Calculated properties

Q: What does r2SCAN meta-GGA give for the neutral v_{Cu} defect in CdCu2GeTeSe3 (space group Cm, #8) (Cu-rich limit)?
A: The defect formation enthalpy ΔH_f is 0.18 eV.

Q: What does r2SCAN meta-GGA give for Cu16CoGa15Se24S8 (space group P1)?
A: The net magnetic moment μ is 0.03 μB/atom.

Q: What does r2SCAN+rVV10 give for GeAs4Te7 (space group P-3m1, #164)?
A: The shear modulus G is 26 GPa and the E-modulus is 64 GPa.

Task: estimate the r2SCAN+rVV10 result for Al2Te2Se (space group Cc, #9).
Answer: theoretical E_g (direct) 2.53 eV

Task: estimate the r2SCAN meta-GGA result for Cs3InO3 (space group P21/c).
Answer: hydrogenic donor binding energy 69.9 meV, effective donor Bohr radius a_D 9.8 Å and effective static dielectric constant seen by a point charge 11.2

Q: What does DFT-LDA give for the Sr-Au compound SrAu2 (space group Imma, #74)?
A: The compression modulus is 79 GPa.

Task: estimate the r2SCAN meta-GGA result for the lanthanum gallium tungsten oxide La7Ga16WO36 (space group Cm, #8).
Answer: ρ 6.18 g/cc, ΔE vs. competing phases 93 meV/atom and atomization energy per atom 5.56 eV/atom

Task: estimate the DFT (PBEsol) result for a (011)-oriented surface of platinum silicide Pt3Si (space group Pnma, #62).
Answer: work function 5.44 eV